According to PBEsol, Ta2NbCN2 (P-6m2) (remark: without LO-TO splitting) has a highest-frequency Γ mode without LO–TO splitting of 691 cm-1.